Simulation summary

Calculations on FrAu (Cmcm) with r²SCAN yield a solar absorptance α_s (opaque) of 71 %, a visible transmittance T_vis at a film thickness of 10 nm of 52 %, a hyperbolic spectral bandwidth Δ(ħω) of 0.00 eV and an interband ε_2 averaged over 800–2500 nm of 4.6.

Calculations on LaAgAl (C2/m, No. 12) with r²SCAN yield an imaginary part of the interband dielectric function at 3 eV of 7.8 and an imaginary part of the interband dielectric function at 5 eV of 6.7.

With r²SCAN, we obtain for Ti6ZnBi2 (P-62m, No. 189) an elastic constant C11 of 181 GPa, an elastic constant C12 of 81.8 GPa, an elastic constant C13 of 71.1 GPa, an elastic constant C33 of 138 GPa and an elastic constant C44 of 62.3 GPa.

Calculations on Sr6YCr(BO3)6 (R-3, No. 148) with HSE yield a calculated band gap E_g of 5.37 eV.

Calculations on ZrCrRuAl (F-43m, No. 216) with r²SCAN yield an electron band mass of 0.40 m0.

With r2SCAN+rVV10 shifted to the HSE06 gap, we obtain for Na3Tb2YTe6 (C2/m, No. 12) a refractive index n for 589 nm light polarised normal to (001) of 2.74, a refractive index n_b at 589 nm of 3.04 and a refractive index along the a axis at 589 nm of 3.04.

With r²SCAN, we obtain for YIrAl4Ge2 (R-3m, No. 166) a 450 nm reflectance of 50 %, a 550 nm reflectance of 57 %, a 633 nm reflectance of 56 % and a 650 nm reflectance of 55 %.

With r²SCAN, we obtain for HfTa2Si (Cmcm) a L* of 77, a color coordinate a* of 1, a CIE b* of 1 and a C* value in CIELAB color space of 2.

Calculations on YZrCu2 (P4/mmm, No. 123) with r²SCAN yield an average atomic basin volume of yttrium from Bader analysis of 16.8 Å3, an average atomic basin volume of zirconium from Bader analysis of 15.7 Å3 and an average atomic basin volume of copper from Bader analysis of 21.8 Å3.

Calculations on CsCl-type ZrOs with r²SCAN yield a Fermi-level DOS projected onto Zr 4d orbitals (per eV per Zr atom) of 0.16 and a Fermi-level DOS projected onto Os 5d orbitals (per eV per Os atom) of 0.11.

With r2SCAN+rVV10, we obtain for K4ZnCl6 (R-3c) an E_above_hull of 17 meV atom⁻¹, an atomization energy per atom of 3.27 eV atom⁻¹ and a crystallographic density D_x of 2.46 g/cm3.

With r²SCAN, we obtain for Hf2CoAl8 (P4/mmm) an unscreened plasma energy of the conduction electrons of 4.57 eV, a lowest unscreened intraband plasma energy over electric-field directions of 2.46 eV, a lowest bulk plasmon energy of 17.09 eV, a localised surface plasmon Q factor (−ε_1/ε_2) for 633 nm light of 0.04, a solar absorptance α_s (opaque) of 41 % and a visible transmittance T_vis at a film thickness of 10 nm of 26 %.